First-principles data

a (001) SrTiO3/SrHfO3 perovskite SL (2/2 cation-layer stacking, stress-free) was studied in r²SCAN+rVV10 (remark: not checked against measurements), where its energy relative to 0.5 perovskite SrTiO3 + 0.5 perovskite SrHfO3 equals 53.0 meV per formula unit.